DFT results

Q: What does r2SCAN+rVV10 shifted to the HSE06 gap give for RbInThBr<sub>6</sub> [P-31c]?
A: The absorption threshold for vertical transitions at α = 1 μm⁻¹ is 4.41 eV, the theoretical optical absorption onset relative to E<sub>g</sub> is 0.01 eV, the absorption threshold for vertical transitions at α = 10 μm⁻¹ is 4.56 eV, the absorption coefficient at 589 nm from direct transitions is 0.00 per μm and the ideal solar conversion efficiency of a 0.5 micron thick PV cell without phonon-assisted absorption is 0.0 %.

Task: estimate the r2SCAN+U shifted to the HSE06 gap result for Li<sub>2</sub>CoP<sub>2</sub>O<sub>7</sub> [C2/c].
Answer: absorption threshold for vertical transitions at α = 1 μm⁻¹ 5.52 eV, theoretical optical absorption onset relative to E<sub>g</sub> 0.79 eV, absorption threshold for vertical transitions at α = 10 μm⁻¹ 5.58 eV, absorption coefficient at 589 nm from direct transitions 0.00 per μm and ideal solar conversion efficiency of a 0.5 micron thick PV cell without phonon-assisted absorption 0.0 %

Q: What does r2SCAN shifted to the HSE06 gap give for TaVO<sub>5</sub> [Pnma]?
A: The absorption threshold for vertical transitions at α = 1 μm⁻¹ is 3.98 eV, the theoretical optical absorption onset relative to E<sub>g</sub> is 0.43 eV, the absorption threshold for vertical transitions at α = 10 μm⁻¹ is 4.32 eV, the absorption coefficient at 589 nm from direct transitions is 0.00 per μm and the ideal solar conversion efficiency of a 0.5 micron thick PV cell without phonon-assisted absorption is 0.2 %.

Q: What does r2SCAN+rVV10 shifted to the HSE06 gap give for Na<sub>3</sub>NdAc<sub>2</sub>Se<sub>6</sub> [C2/m] (remark: 4f levels left out)?
A: The absorption threshold for vertical transitions at α = 1 μm⁻¹ is 3.38 eV, the theoretical optical absorption onset relative to E<sub>g</sub> is 0.53 eV, the absorption threshold for vertical transitions at α = 10 μm⁻¹ is 3.48 eV, the absorption coefficient at 589 nm from direct transitions is 0.00 per μm and the ideal solar conversion efficiency of a 0.5 micron thick PV cell without phonon-assisted absorption is 1.9 %.

Task: estimate the r2SCAN shifted to the HSE06 gap result for CaHf(PO<sub>4</sub>)<sub>2</sub> [C2/m].
Answer: absorption threshold for vertical transitions at α = 1 μm⁻¹ 6.43 eV, theoretical optical absorption onset relative to E<sub>g</sub> 0.21 eV, absorption threshold for vertical transitions at α = 10 μm⁻¹ 7.25 eV, absorption coefficient at 589 nm from direct transitions 0.00 per μm and ideal solar conversion efficiency of a 0.5 micron thick PV cell without phonon-assisted absorption 0.0 %

Task: estimate the r2SCAN shifted to the HSE06 gap result for Ba<sub>3</sub>Y<sub>2</sub>UO<sub>9</sub> [P-3m1].
Answer: absorption threshold for vertical transitions at α = 1 μm⁻¹ 4.58 eV, theoretical optical absorption onset relative to E<sub>g</sub> 0.94 eV, absorption threshold for vertical transitions at α = 10 μm⁻¹ 4.87 eV, absorption coefficient at 589 nm from direct transitions 0.00 per μm and ideal solar conversion efficiency of a 0.5 micron thick PV cell without phonon-assisted absorption 0.1 %

Task: estimate the r2SCAN+rVV10 shifted to the HSE06 gap result for C<sub>24</sub>H<sub>16</sub>Cl<sub>4</sub>I<sub>2</sub>N<sub>4</sub>O<sub>4</sub>Ru<sub>2</sub> [P-1].
Answer: absorption threshold for vertical transitions at α = 1 μm⁻¹ 3.21 eV, theoretical optical absorption onset relative to E<sub>g</sub> 0.04 eV, absorption threshold for vertical transitions at α = 10 μm⁻¹ 3.35 eV, absorption coefficient at 589 nm from direct transitions 0.00 per μm and ideal solar conversion efficiency of a 0.5 micron thick PV cell without phonon-assisted absorption 2.6 %

Task: estimate the r2SCAN+U+rVV10 shifted to the HSE06 gap result for Ca<sub>2</sub>MnBr<sub>6</sub> [C2/m].
Answer: absorption threshold for vertical transitions at α = 1 μm⁻¹ 5.38 eV, theoretical optical absorption onset relative to E<sub>g</sub> 0.66 eV, absorption threshold for vertical transitions at α = 10 μm⁻¹ 5.74 eV, absorption coefficient at 589 nm from direct transitions 0.00 per μm and ideal solar conversion efficiency of a 0.5 micron thick PV cell without phonon-assisted absorption 0.0 %

Task: estimate the r2SCAN+rVV10 shifted to the HSE06 gap result for SrCa<sub>5</sub>Br<sub>12</sub> [C2/m].
Answer: absorption threshold for vertical transitions at α = 1 μm⁻¹ 5.95 eV, theoretical optical absorption onset relative to E<sub>g</sub> 0.19 eV, absorption threshold for vertical transitions at α = 10 μm⁻¹ 6.34 eV, absorption coefficient at 589 nm from direct transitions 0.00 per μm and ideal solar conversion efficiency of a 0.5 micron thick PV cell without phonon-assisted absorption 0.0 %

Task: estimate the r2SCAN+rVV10 shifted to the HSE06 gap result for CsNdGeI<sub>6</sub> [P312] (remark: 4f levels left out).
Answer: absorption threshold for vertical transitions at α = 1 μm⁻¹ 3.50 eV, theoretical optical absorption onset relative to E<sub>g</sub> 0.01 eV, absorption threshold for vertical transitions at α = 10 μm⁻¹ 3.57 eV, absorption coefficient at 589 nm from direct transitions 0.00 per μm and ideal solar conversion efficiency of a 0.5 micron thick PV cell without phonon-assisted absorption 1.3 %

Q: What does r2SCAN+rVV10 shifted to the HSE06 gap give for ordered Cs<sub>1.5</sub>K<sub>0.5</sub>InBr<sub>3</sub> [C2/m]?
A: The absorption threshold for vertical transitions at α = 1 μm⁻¹ is 4.04 eV, the theoretical optical absorption onset relative to E<sub>g</sub> is 0.34 eV, the absorption threshold for vertical transitions at α = 10 μm⁻¹ is 4.17 eV, the absorption coefficient at 589 nm from direct transitions is 0.00 per μm and the ideal solar conversion efficiency of a 0.5 micron thick PV cell without phonon-assisted absorption is 0.0 %.

Task: estimate the r2SCAN shifted to the HSE06 gap with spin–orbit coupling result for CaAtCl [C2/m].
Answer: absorption threshold for vertical transitions at α = 1 μm⁻¹ 3.99 eV, theoretical optical absorption onset relative to E<sub>g</sub> 0.23 eV, absorption threshold for vertical transitions at α = 10 μm⁻¹ 4.40 eV, absorption coefficient at 589 nm from direct transitions 0.00 per μm and ideal solar conversion efficiency of a 0.5 micron thick PV cell without phonon-assisted absorption 0.0 %